| Crystal | Space group | System | Method | Result |
|---|---|---|---|---|
| orthorhombic Si3C | Imm2, #44 | -1.5% (001) biaxial strain | TPSS | density of states within about 0.2 eV of the Fermi level 0.156 states/eV per atom |
| tetragonal BaGe2 | I4_1/amd, #141 | lattice parameters set to BaSi2 values | HSE06 | density of states within about 0.2 eV of the Fermi level 0.287 states/eV per atom |
| rhombohedral IrPbF6 | R-3, #148 | - | LDA | density of states within about 0.2 eV of the Fermi level 0.906 states/eV per atom; spin polarisation near the Fermi level -84.85 %; largest spin moment on one atom 0.686 μB |
| trigonal Pb3Ge2Si | P3m1, #156 | - | LDA | density of states within about 0.2 eV of the Fermi level 0.148 states/eV per atom |
| TaRh2Ga | I4/mmm | - | HISS | density of states within about 0.2 eV of the Fermi level 0.083 states/eV per atom |
| CoN | F-43m | - | PBEsol | density of states within about 0.2 eV of the Fermi level 0.709 states/eV per atom; mean Fermi velocity 5.041 10⁵ m/s |
| monoclinic SnAu2Cd | Pm, #6 | lattice parameters set to MgAu2Sn values | rMS-RPBEl | density of states within about 0.2 eV of the Fermi level 0.311 states/eV per atom; mean Fermi velocity 9.510 10⁵ m/s |
| tetragonal CdPd6Hf | P4/mmm, #123 | - | AM05 | density of states within about 0.2 eV of the Fermi level 0.740 states/eV per atom |